According to HSEsol, a 2D slab of HfTaS3Se in Pm (3L) has an average DOS within approximately ±0.2 eV of the Fermi level of 0.311 states/eV per atom. According to optB88-vdW, CaIn2Ge2 in P-3m1 has an average DOS within approximately ±0.2 eV of the Fermi level of 0.147 states/eV per atom. At the r2SCAN level, the (100) surface plane of InGa2Sn in P4/nmm (7.4 Å slab) (remark: doubtful) shows an average DOS within approximately ±0.2 eV of the Fermi level of 0.341 states/eV per atom. According to PBEsol, the (10-10) surface of Sc4Zn3Si in R-3m (4.0 Å film) has an average DOS within approximately ±0.2 eV of the Fermi level of 0.989 states/eV per atom.